## Co1 Ru1 Si4 in R-3m
DFT (PBE) results
enthalpy of formation: -0.36 eV per atom

## rubidium fluoride in Fm-3m, +1% uniaxial strain along [110]
DFT (LDA) results
strain energy: 0.122 meV per atom
σ (uniaxial, tension positive): 0.330 GPa

## ordered Mg0.25Cd0.75S0.5Se0.5 in Cm
DFT (PBEsol) results
calculated minimum vertical band gap: 1.096 eV

## Cl1 H1 O1 Ti1 in Pmm2, +1.6% biaxial strain in the (001) plane
DFT (PBE) results
average DOS within approximately ±0.2 eV of the Fermi level: 0.367 states/eV per atom
average Fermi velocity: 2.391 10⁵ m/s
degree of spin polarisation around EF: 1.91 %
highest spin moment of any atom: 0.852 Bohr magnetons

## hafnium diselenide, two-dimensional (2D) nanosheet, on the lattice of NbSe2
DFT (LDA) results
calculated Eg: 0.00 eV

## N2 Ru1 Ta1 in P3m1, at 10 GPa
DFT (PBEsol) results
cell volume per atom: 10.1 Å³/atom

## HfVTi2O8 in Cmmm
DFT (PBE) results
remark: doubtful: it includes the strain energy of another functional's geometry
enthalpy of formation: -3.01 eV per atom

## VW2MoS8 in P3m1, at 2 GPa
PBE+D3(BJ) results
unit cell dimension a: 3.131 angstrom
unit-cell parameter c: 23.39 angstrom
density: 6.445 g/cm3
mean NN distance: 2.381 angstrom
shortest S nearest-neighbour distance: 2.333 angstrom
distance from S to its farthest first-shell neighbor: 2.400 angstrom

## Hf2 Ta1 in P-3m1
DFT (PBE) results
cell volume per atom: 21.1 Å³/atom

## cubic cesium lead fluoride, -1.5% biaxial strain in the (001) plane
PBE+D3 results
remark: doubtful; without LO-TO splitting
highest phonon wavenumber at q = 0 (without LO–TO splitting): 213 cm⁻¹

## ordered Sn0.5Ge0.25Si0.25 in Pmm2, +1% biaxial strain in the (001) plane
PET-OMat-S (machine-learned potential) results
strain energy: 1.431 meV per atom
direction-averaged in-plane stress σip (positive for tension): 0.791 GPa

## Co1 Fe1 in Cmmm
DFT (LDA) results
remark: doubtful: it includes the strain energy of another functional's geometry
total energy with respect to the CsCl structure type: 21.62 meV per atom

## As1 Nb3 P2 in C2, +1.6% biaxial strain in the (001) plane, other dimensions held
PET-OMAD-S (machine-learned potential) results
strain energy: 10.18 meV per atom
direction-averaged in-plane stress σip (positive for tension): 6.079 GPa

## ordered In0.5Al0.5As0.5Sb0.5 in Pmm2
DFT (PBEsol) results
calculated Eg: 0.00 eV

## 8H-ZnS in P63mc, -1.2% biaxial strain in the (0001) plane
DFT (r2SCAN) results
unit cell dimension a: 3.763 angstrom
unit-cell parameter c: 25.08 angstrom
density: 4.208 g/cm3
mean NN distance: 2.318 angstrom
shortest Zn nearest-neighbour distance: 2.318 angstrom
distance from Zn to its farthest first-shell neighbor: 2.330 angstrom
lab value: unstrained ZnS (8H, P63mc): a = 3.82, c = 24.96 Å; unstrained ZnS (wurtzite 2H, P63mc): density 4.089 g/cm³ (X-ray density)

## S2 Se2 Sn1 Zr1 in Pm
PBE+D3(BJ) results
enthalpy of formation: -0.91 eV per atom